HfTe$_4$ (space group P4/mcc, #124) | PBEsol | mean atomic volume: 30.0 Å³/atom
Sr2ZrGeO6 (space group Fm-3m), Bi substituting for Ge, 1 in 4 | r2SCAN (remark: doubtful: the cell's symmetry or starting geometry may have kept it from a lower structure) | mean distance between the dopant and its 6 nearest neighbours: 2.086 angstrom
Mg2GeSiN4 (space group Pmn21), Bi substituting for Si, 1 in 4 | BEEF-vdW | total magnetization of the cell: 0.999 Bohr magnetons | maximum atom-resolved spin moment: 0.211 Bohr magnetons
Hf$_2$CuSi$_4$ (space group Cmcm, #63), (001) slab, 3.6 Å thin film | HISS | calculated energy gap: 0.00 eV
BaPbHgO$_2$Br$_2$ (space group Cm, #8), neutral Br$_{Pb}$, 28-site supercell | PBEsol | total magnetization of the cell: 1 Bohr magnetons | maximum atom-resolved spin moment: 0.363 Bohr magnetons
ZrTiCu (space group P4/nmm, #129), Ag$_{Ti}$, 1 in every 8 substituted | HISS | average DOS within approximately ±0.4 eV of the Fermi level: 0.572 states/eV per atom
CaIrNi (space group C2/m), neutral Ni vacancy, 36-atom cell | r2SCAN | average DOS within approximately ±0.4 eV of the Fermi level: 0.673 states/eV per atom
ordered TaW$_{0.75}$Mo$_{0.25}$ (space group Pmmm, #47) | PBEsol | average DOS within approximately ±0.4 eV of the Fermi level: 0.763 states/eV per atom